Simulation summary

* B1 HfN: derived from Eliashberg theory (on r²SCAN's linear response, with PBEsol's spin-orbit correction) depairing current density without defects 200.9 MA/cm²
* orthorhombic In4 Sn1 Te7(100) surface in Pmn21: r²SCAN+rVV10 surface energy 0.31 J/m²
* rhombohedral In1 Ir1 O6 Sr3 in R-3c, gap: G0W0, wavelength: 248, period: 100, width: 30, height: 150: Meep, on r²SCAN with the gap of G₀W₀@r²SCAN wire-grid extinction ratio at 248 nm 7.1 dB, wire-grid transmittance at 248 nm 75 %
* CuPt-ordered Ga2AsP in R3m: DFT-r2SCAN hole mass in the heaviest direction 0.86 mₑ, holes' distance to the next band at their edge 0.00 eV, holes' least distance to the next band, among the states near their edge 0.00 eV, distance from the holes' edge to the other spin's 0.00 eV